1. Ti4CN3 (Cmmm), neutral Ti vacancy (next to 2 C and 4 N), 32-atom cell: PBE density of states within about 0.4 eV of the Fermi energy 0.308 states/eV per atom
2. monoclinic CdZn3S3Se (Cm), neutral zinc antisite on the sulfur site (Zn(S)) (site 4 of 6), 32-site supercell, all Δμ = 0 relative to the elemental phases: r2SCAN (remark: doubtful: it includes the strain energy of another functional's geometry) E_f 4.70 eV
3. zinc metastannate, slab cut parallel to the (001) plane, slab thickness of about 12 Å: r2SCAN ionization potential 8.13 eV
4. monoclinic SnSi5 (P2/m), indium-for-tin substitution (In(Sn)), 1 out of 4: RPBE theoretical energy gap between occupied and unoccupied states 0.000 eV
5. trigonal MgZn2S3 (P3m1), selenium-for-sulfur substitution (Se(S)) (site 5 of 6), 1 out of 24: PBEsol substitution energy 0.57 eV
6. rhombohedral FeNi (11-20) (R-3m), 5.0 Å thick: PBE magnetic moment 1.75 Bohr magnetons per atom
7. HgIn2Te4 (I-42m): PBEsol Voigt–Reuss–Hill shear modulus 14.60 GPa, E_VRH 37.32 GPa, elastic stiffness constant C11 41.20 GPa, elastic stiffness constant C12 25.91 GPa, elastic stiffness constant C13 20.21 GPa, elastic stiffness constant C33 38.34 GPa; vs measured: C11 = 43.1 GPa (defect stannite, single crystal, 77 K, ultrasonic), C12 = 25.4 GPa (defect stannite, single crystal, 77 K or room temperature, ultrasonic pulse superposition), C13 = 21.8 GPa (defect stannite, single crystal, ultrasonic pulse superposition), C33 = 44.7 GPa (defect stannite, single crystal, 77 K, ultrasonic)
8. orthorhombic AlIn2GaSe4 (I222): PET-OMat-S (machine-learned potential) E_f -0.35 eV per atom
9. CsCl-type MgPd (110) (Pm-3m), 6.8 Å thick: PBE work function φ 4.09 eV
10. monoclinic Ta2W2Mo (010) (Cm), 6.7 Å thick: PBEsol surface energy per unit area 3.28 J m⁻²
11. rhombohedral TiHfCN (11-20) (R3m), 9.5 Å thick: r2SCAN+SOC theoretical band gap 0.00 eV
12. cubic Al4Sb3As (P-43m), neutral arsenic antisite on the antimony site (As(Sb)), 32-site supercell, all Δμ = 0 relative to the elemental phases: TPSS (remark: doubtful: it includes the strain energy of another functional's geometry) E_f -0.56 eV